Simulation summary

According to ωB97M-V//ωB97X-D3(BJ), the gas-phase abstraction Co(tmeda)Cl2 + OH → Co(CH3N(CH2)CH2CH2N(CH3)CH3)Cl2 + H2O (tmeda: tetramethylethylenediamine) (remark: this method missed its lab check on transition metals' reaction enthalpies; spin-contaminated) has a reaction enthalpy at 298 K of -124.8 kJ/mol, a Gibbs energy of reaction at 100 °C and 1 bar of -124.5 kJ/mol, a Gibbs energy of reaction at 200 °C and 1 bar of -124.5 kJ/mol, a Gibbs energy of reaction at 300 °C and 1 bar of -124.6 kJ/mol and a Gibbs energy of reaction at 400 °C and 1 bar of -124.7 kJ/mol.